First-principles data

We ran DFT-LDA on As2La2O2PdZn (P-4m2) (ε_biax = +0.8% in the (110) plane) and found that its near-Fermi-level density of states (DOS, window half-width ≈ 0.2 eV) is 0.462 states/eV per atom.

When Ga3NiRu2Zr3 (P-62m) is calculated with HISS, the near-Fermi-level density of states (DOS, window half-width ≈ 0.2 eV) is 0.508 states/eV per atom.

We ran DFT-LDA on ordered Ti2Se0.5S0.5 (P-6m2) (remark: doubtful: the average over energy may be far from the value at the Fermi level itself, and can even change the other way) and found that its near-Fermi-level density of states (DOS, window half-width ≈ 0.2 eV) is 0.668 states/eV per atom.

When TiS (P-6m2) (+2.25% shear strain between [1-100] and [0001]) is calculated with GFN1-xTB (tight binding), the near-Fermi-level density of states (DOS, window half-width ≈ 0.2 eV) is 2.178 states/eV per atom, the mean Fermi speed is 0.588 10⁵ m/s, the E(ε) − E(0) is 1.266 meV atom⁻¹ and the shear stress is 1.058 GPa.

We ran DFT-LDA on Ag2BaSn (R-3m) and found that its near-Fermi-level density of states (DOS, window half-width ≈ 0.2 eV) is 0.334 states/eV per atom and its mean Fermi speed is 6.829 10⁵ m/s.

When Ru3SiSn2 (Cmmm) is calculated with optB88-vdW, the near-Fermi-level density of states (DOS, window half-width ≈ 0.2 eV) is 0.339 states/eV per atom.

We ran HSE06 hybrid DFT on Ga3RuZn2 (R-3m) and found that its near-Fermi-level density of states (DOS, window half-width ≈ 0.2 eV) is 0.208 states/eV per atom.

When Cu4HfZn (F-43m) is calculated with DFT (PBEsol), the near-Fermi-level density of states (DOS, window half-width ≈ 0.2 eV) is 0.195 states/eV per atom, the isotropic shear modulus μ (Hill approximation) is 72.13 GPa, the aggregate Young's modulus Y (VRH) is 187.6 GPa, the stiffness matrix element C11 is 229.3 GPa, the stiffness matrix element C12 is 120.7 GPa and the stiffness matrix element C44 is 87.19 GPa.

When HfNiSi (P4/nmm) is calculated with DFT-LDA, the near-Fermi-level density of states (DOS, window half-width ≈ 0.2 eV) is 0.516 states/eV per atom.

When HgTa3 (Pm-3n) is calculated with LDA+SOC, the near-Fermi-level density of states (DOS, window half-width ≈ 0.2 eV) is 1.390 states/eV per atom.

We ran rVV10 on ordered TiS0.5Se1.5 (Pm) (uniaxial strain ∥ [100]: -3%) and found that its near-Fermi-level density of states (DOS, window half-width ≈ 0.2 eV) is 0.295 states/eV per atom, its E(ε) − E(0) is 2.780 meV atom⁻¹ and its σ_uniaxial (tensile > 0) is -1.485 GPa.

When AuHfTi2 (P4/mmm) is calculated with HISS, the near-Fermi-level density of states (DOS, window half-width ≈ 0.2 eV) is 0.426 states/eV per atom and the mean Fermi speed is 2.992 10⁵ m/s.

We ran r2SCAN meta-GGA on IrLa4Zn3 (P4/mmm) and found that its near-Fermi-level density of states (DOS, window half-width ≈ 0.2 eV) is 0.721 states/eV per atom.

When SiSn (R-3m) (+1% uniaxial strain along [0001], other dimensions held) is calculated with LAK, the near-Fermi-level density of states (DOS, window half-width ≈ 0.2 eV) is 0.162 states/eV per atom and the mean Fermi speed is 4.480 10⁵ m/s.

When Co2NiRu2 (P2/m) (ε_biax = -1% in the (001) plane) is calculated with rev-vdW-DF2, the near-Fermi-level density of states (DOS, window half-width ≈ 0.2 eV) is 1.310 states/eV per atom, the spin polarization around the Fermi energy is -27.79 % and the highest spin moment of any atom is 1.698 μ_B.

We ran r²SCAN+SOC on AlCo2Ni (P4/mmm) and found that its near-Fermi-level density of states (DOS, window half-width ≈ 0.2 eV) is 0.648 states/eV per atom, its highest spin moment of any atom is 1.655 μ_B and its magnitude of the largest atomic orbital magnetic moment is 0.067 μ_B.

We ran DFT-LDA on GaTi5 (Cmmm) (uniaxial strain ∥ [001]: +1%) and found that its near-Fermi-level density of states (DOS, window half-width ≈ 0.2 eV) is 1.324 states/eV per atom.

We ran optB86b-vdW on Nb4Ni (Fmmm) and found that its near-Fermi-level density of states (DOS, window half-width ≈ 0.2 eV) is 1.010 states/eV per atom.

When GaO (F-43m) is calculated with PBEsol+D3, the near-Fermi-level density of states (DOS, window half-width ≈ 0.2 eV) is 0.365 states/eV per atom, the mean Fermi speed is 6.205 10⁵ m/s and the ΔE relative to Immm is 500.4 meV atom⁻¹.

When BPd2 (Pnnm) (uniaxial strain ∥ [001]: +1%) is calculated with DFT-LDA, the near-Fermi-level density of states (DOS, window half-width ≈ 0.2 eV) is 0.279 states/eV per atom.

We ran MS1 on C2GaNiTi4 (P-6m2) and found that its near-Fermi-level density of states (DOS, window half-width ≈ 0.2 eV) is 0.421 states/eV per atom.

We ran mBEEF on ordered ZrIn0.5Al0.5 (I-4m2) and found that its near-Fermi-level density of states (DOS, window half-width ≈ 0.2 eV) is 0.493 states/eV per atom and its mean Fermi speed is 3.290 10⁵ m/s.

We ran mBEEF on AuCaGaLa (F-43m) and found that its near-Fermi-level density of states (DOS, window half-width ≈ 0.2 eV) is 0.599 states/eV per atom and its mean Fermi speed is 5.138 10⁵ m/s.

When AgAl4 (R-3m) (uniaxial strain ∥ [11-20]: -2%) is calculated with DFT (PBEsol), the near-Fermi-level density of states (DOS, window half-width ≈ 0.2 eV) is 0.321 states/eV per atom, the E(ε) − E(0) is 1.548 meV atom⁻¹ and the σ_uniaxial (tensile > 0) is -1.582 GPa.